Q: What does DFT-PBEsol give for rhombohedral Hf4Zr3Ti3CuRh (space group R3m, #160) (remark: doubtful: the cell and its end members may not have kept one structure)?
A: The mixing enthalpy with respect to R-3m Hf4Zr3Ti3Rh2 and R-3m Hf4Zr3Ti3Cu2 is -4.115 meV per atom.